Computed values

hexagonal SrIr3Ga2 (space group No. 191)
functional: r²SCAN
remark: doubtful
DOS within ~0.2 eV of E_F: 0.462 states/eV per atom

hcp Nb (space group No. 194)
functional: HSE
DOS within ~0.2 eV of E_F: 1.042 states/eV per atom
average v_F: 6.253 10⁵ m/s

RbAg3F6 (space group Cmmm), on the lattice of KAg3F6
functional: r²SCAN
DOS within ~0.2 eV of E_F: 0.416 states/eV per atom

hexagonal Ni3N (space group No. 182), +3% biaxial strain in the (10-10) plane
functional: vdW-DF2
DOS within ~0.2 eV of E_F: 0.620 states/eV per atom

rhombohedral Sr2FePtO6 (space group No. 148)
functional: GGA-PBEsol
DOS within ~0.2 eV of E_F: 0.417 states/eV per atom
spin polarisation in the vicinity of the Fermi level: 32.32 %
maximum spin magnetic moment on a single atom: 2.918 μ_B

monoclinic Rb2Cu2HfTe4 (space group No. 12)
functional: MS-B86bl
DOS within ~0.2 eV of E_F: 0.110 states/eV per atom

Fe4IrCuGe2 (space group P-4m2)
functional: HSE
DOS within ~0.2 eV of E_F: 0.304 states/eV per atom
spin polarisation in the vicinity of the Fermi level: -8.30 %
maximum spin magnetic moment on a single atom: 3.124 μ_B

orthorhombic Gd3Sn7 (space group No. 65)
functional: HSEsol
DOS within ~0.2 eV of E_F: 0.319 states/eV per atom
spin polarisation in the vicinity of the Fermi level: -3.17 %
maximum spin magnetic moment on a single atom: 7.138 μ_B